Calculated properties

Q: What does r2SCAN+rVV10 give for a freestanding Hf0.5Zr0.5O2 membrane with (100) faces and 6 cation layers, derived from the polar oIII polymorph (Pca2_1) ([001] polar axis, layer-by-layer Hf/Zr ordering, adsorbate-free (1×2) cell) (remark: the same calculation in HSE06 missed its lab check; the k-mesh can miss a band edge)?
A: The bulk-referenced IP on the positive side of the polarization is 7.79 eV and the ionisation energy from the bulk band edge (polarisation's negative face) is 7.98 eV.

Task: estimate the r2SCAN+rVV10 result for a free-standing (100) slab of cubic (Fm-3m) ZrO2 with 6 cation layers (pristine surface, fixed symmetry) (remark: the same calculation in HSE06 missed its lab check; keeps its phase only while its symmetry is held; the k-mesh can miss a band edge).
Answer: ionisation potential from the bulk valence band maximum averaged over the two faces 7.89 eV